Calculated properties

crystal & space group & case & functional & remark & result \\
\hline
intermetallic LaYAu3 & Cmcm & - & r²SCAN & - & EFG asymmetry parameter η at the La site 0.66 \\
zinc telluride (ZnTe) & P6422 & holes in the valence band & r2SCAN + spin-orbit coupling & The undoped crystal's own electrons and holes change the coefficient by 10 μV/K or more up to 10¹⁸ per cm³ at 900 K, and the second set's often at heavier doping and lower temperature too. Those values hang on the gap, and on giving electrons and holes the same relaxation time. r2SCAN usually makes a gap too narrow. HSE06 gives these bands a gap of 1.28 eV & Seebeck coefficient (1e+21 cm⁻³ doping, 300 K) 19 μV K⁻¹ \\
intermetallic Ba2Ni & C2/m & - & r2SCAN+rVV10 & - & principal component of the electric field gradient at the nickel site 1.21 ×10²¹ V/m²; EFG asymmetry parameter η at the Ni site 0.19; Ni quadrupolar coupling constant CQ (absolute value) 4.74 MHz; highest-frequency Ni NQR line 2.39 MHz \\
HfIrAl5 & P4/mmm & 193Ir Mössbauer spectrum & r²SCAN & - & Mössbauer quadrupole splitting of iridium 1.39 mm/s; principal component of the electric field gradient at the iridium site 9.00 ×10²¹ V/m²; EFG asymmetry parameter η at the Ir site 0.00 \\
TaW & Pm-3m & - & r²SCAN & - & lowest-energy plasmon 21.59 eV \\
ZnAl2Se2S2 & C2 & - & r²SCAN & - & per-axis rms displacement of Zn atoms from equilibrium at 0 K 0.049 Å; per-axis rms displacement of Al atoms from equilibrium at 0 K 0.052 Å; per-axis rms displacement of Se atoms from equilibrium at 0 K 0.043 Å; per-axis rms displacement of S atoms from equilibrium at 0 K 0.052 Å \\
ZnGaAlTe2Se2 & P1 & - & r2SCAN+rVV10 and r2SCAN & - & hole polaron effective mass 0.54 m0 \\
rubidium silver manganese chloride (RbAgMnCl5) & C2/c & - & r2SCAN+U+rVV10 shifted to the HSE06 gap & - & direct contribution to the absorption coefficient at 589 nm 16 per μm \\
rhombohedral Ge4As2Te7(0001)/orthorhombic LaAsTe(100) heterostructure & - & - & r2SCAN+rVV10 with HSE06 band edges & - & hole barrier from Ge4As2Te7 into LaAsTe -0.32 eV \\
intermetallic SrAu2Al & Pnma & - & r²SCAN & - & Au quadrupolar coupling constant CQ (absolute value) 375 MHz; highest-frequency Au NQR line 214 MHz \\
intermetallic Ca2Mg3Ir2 & C2/m & Ir-193 Mossbauer data & r²SCAN & - & Mössbauer quadrupole splitting of iridium -2.58 mm/s; principal component of the electric field gradient at the iridium site -14.7 ×10²¹ V/m²; EFG asymmetry parameter η at the Ir site 0.94 \\
Sr2LaWN4 & Pmn21 & - & r²SCAN & - & formation energy -1.2 eV/atom \\
Ba3AlF9 & Pnma & Y on Ba's site, site 4c at 0.17 0.25 0.54 & r2SCAN with HSE06 band edges & further charges may be stable & unpaired electron count at charge -3 2 \\
MgMoN2 & P63/mmc & - & HSE06 + spin-orbit coupling & - & a-axis electrical conductivity per relaxation time σ/τ of the undoped material at 600 K 8.1e-05 ×10¹⁸ per Ω m s; intrinsic c-axis conductivity normalised by the relaxation time τ at 600 K 1.5e-05 ×10¹⁸ per Ω m s \\
vanadium cobalt silicide (VCoSi) & Pnma & - & r²SCAN & - & E above hull 0.0 meV atom⁻¹; E_coh 5.24 eV/atom \\
Cs2IrO2F4 & C2/m & - & r²SCAN & - & principal component of the electric field gradient at the iridium site 51.2 ×10²¹ V/m²; EFG asymmetry parameter η at the Ir site 0.93 \\